DFT results

* ordered Ti3Ta0.5Nb0.5 [P2_1/m], 2 + 2 superlattice: r2SCAN meta-GGA formation energy per atom 0.1 eV per atom
* D019 Ti3Sn [P63/mmc]: GGA-PBEsol reflectivity at 589 nm 51.55 %, refractive index at a wavelength of 589 nm 3.000, extinction coefficient at 589 nm 2.962, refractive index at a wavelength of 193 nm 1.430, extinction coefficient at 193 nm 2.467
* Y4AlGaSn4 [Pmmn], 2 + 2 superlattice: r2SCAN+D3(BJ) N(E) within ~0.4 eV of E_F 0.448 states/eV per atom
* Ca2Pb2AsP [P4mm]: GGA-PBEsol mean atomic volume 27 Å³/atom